First-principles data

With DD-PBE0 on HSE06 geometries, we obtain for Cl on C's site next to interstitial F in 4H-SiC [P63mc] (4H polytype, charge -1, spin 1/2, on the hexagonal site of C, about C1 symmetry) a summed spin population Σρ(C) of 0.30 electrons, a summed spin population Σρ(Cl) of 0.02 electrons, a summed spin population Σρ(F) of 0.00 electrons and a summed spin population Σρ(Si) of 0.68 electrons.